SrZnOTe [P63mc], neutral Zn-on-Sr antisite, 32-atom cell | GGA-PBEsol | calculated width of the largest electronic gap close to E$_{F}$: 1.371 eV | calculated highest occupied to lowest unoccupied eigenvalue gap: 1.371 eV
SrAg$_{2}$SeTe [P3m1] | GGA-PBEsol (remark: without LO-TO splitting) | highest Γ-point phonon frequency: 152 1/cm
Au$_{3}$InSb$_{2}$ [I4/mmm], (100) facet, 5.9 Å thick layer | BEEF-vdW | WF: 4.67 eV
Ta$_{6}$RhPt$_{5}$ [Immm], (001) facet, 11.8 Å thick layer | HISS | N(E) within ~0.2 eV of E$_{F}$: 0.629 states/eV per atom
InAl3PAs3 [P3m1], (11-20) surface, 10.1 Å film | HISS | calculated energy band gap: 2.24 eV
Ca$_{2}$Rh$_{3}$AlSi$_{4}$ [P$\bar{4}$m2], neutral Ca vacancy, periodic cell with 30 atoms | GGA-PBEsol | N(E) within ~0.4 eV of E$_{F}$: 0.511 states/eV per atom
Sr$_{2}$ZnO$_{3}$ [C2/c], (001) facet, 11.8 Å thick layer | optB88-vdW (remark: doubtful: it includes the strain energy of another functional's geometry) | surface energy σ: 1.22 J m⁻²
MgB7 [C2/m], O substituting for B (site 1 of 5), 1 in 56 | GGA-PBEsol (remark: doubtful) | substitution energy: 1.18 eV